r²SCAN+rVV10 predicts that Tl3TaSe2S2 (space group Fmm2) has a computed band gap of 2.21 eV.

r2SCAN gives Mg6InGa3 (space group P21/m) a mean Bader basin volume (Mg) of 8.4 Å³, a mean Bader basin volume (In) of 43.6 Å³ and a mean Bader basin volume (Ga) of 35.6 Å³.

r²SCAN+U gives antifluorite Li6CoO4 a quadrupole coupling size (O) of 1.63 MHz and a highest NQR line (O) of 0.486 MHz.

r²SCAN+rVV10 predicts that C19H13CoNO5 (space group C2/c) has a formation energy of -0.22 eV per atom.